Within DFT-HSE06, CaWN3 (P1) is found to have a computed least direct gap of 2.02 eV and a computed band gap with spin-orbit coupling of 1.78 eV. Cs3K2ThP3 (C2/m) (temperature: 300) was studied in r2SCAN+rVV10, where its share of the heat-carrying phonons' scattering that is by four-phonon collisions at 300 K by the Boltzmann equation in r2SCAN equals 21 % and its free path beyond which half of the heat is carried at 300 K by the Boltzmann equation in r2SCAN equals 10.3 nm. Within DFT-r2SCAN, TlPb2Nb3O10 (Pmc2_1) (remark: or more) is found to have an electron mass in the heaviest direction of 50 mₑ. Within DFT-r2SCAN, MgIn2F4 (I4/mmm) is found to have an electronic permittivity by r2SCAN of 4.09. Within DFT-r2SCAN, Pd2CuH3 (Imm2) is found to have a volume of 8.8 Å³ per atom. Within a calculation of effective masses (r2SCAN on HSE06+D3's structure, without spin-orbit coupling), InOI (Pmmn) is found to have a mean hole mass of 0.93 mₑ, a density-of-states mass of the electrons of 0.23 mₑ, an electron mass in the lightest direction of 0.21 mₑ, an electron mass in the heaviest direction of 0.29 mₑ, an electrons' distance to the next band at their edge of 2.21 eV and a density-of-states mass of the holes of 3.38 mₑ. 2H-WTe2 was studied in r2SCAN+rVV10, averaged at 300 K, where its mean hole mass equals 0.69 mₑ. Within DFT-r2SCAN, Co2TeO6 (P-31m) is found to have a net magnetic moment of 0.00 μB per atom.